Computed values

| Crystal | Case | Theory | Remark | Average length of the bonds undergoing the stretching vibration [angstrom] |
|---|---|---|---|---|
| amorphous SiO₂ surface model (OH coverage = 4.1 nm⁻²) | band of the O-H stretch of weakly hydrogen-bonded OH bonded to Si (2 modes per cell) at the reacting site before the step O-H* + O-MoOCl3* → (O)2MoOCl2* + HCl (earlier: MoOCl4 binds at O-H and loses Cl as HCl), 1.5 nm² cell | rev-vdW-DF2 | one small patch, and a learned potential made the glass | 0.977 |